1. zinc blende aluminum monophosphide (space group F-43m), Cr at the Al position, with the pure elements as reservoirs: r2SCAN with HSE06 band edges (remark: not checked against measurements) defect formation energy E^f for a mid-gap Fermi level 1.96 eV, favoured charge state with the Fermi energy at the middle of the band gap 0.00 e